DFT results

With r2SCAN+rVV10, we obtain for a freestanding polar orthorhombic (Pmn2_1) HfO$_2$ (100) slab with 12 cation layers (indexed on a 3.4 × 5.1 × 3.8 Å cell, bare) (remark: the same calculation in HSE06 missed its lab check; the k-mesh can miss a band edge) an ionisation energy I from bulk E$_v$ (mean of top and bottom faces) of 5.74 eV.

With one-shot HSE06 on r2SCAN+rVV10 orbitals and geometries, we obtain for a free-standing ZrO$_2$ slab (parent phase: monoclinic P21/c, orientation: (111), cation layers: 5) (with 1 × (O replaced by 2 Cl) on each face per 49 Å² cell) (remark: this method missed its lab check; the k-mesh can miss a band edge) a depth of the bulk valence band maximum below the higher of the two surface vacuum levels of 9.31 eV and an ionisation potential from the bulk valence band maximum at the lower-vacuum-level face of 8.94 eV.

Calculations on a free-standing (100) film of 6 cation layers cut from monoclinic (P21/c) Hf0.5Zr0.5O2 (Hf and Zr in alternate planes, with 2 HCl taken up on each face per 27 Å² cell) with HSE06 on r2SCAN+rVV10 geometries (remark: this method missed its lab check; sensitive to the arrangement of H; the k-mesh can miss a band edge) yield an ionisation energy I from bulk E$_v$ (mean of top and bottom faces) of 9.39 eV.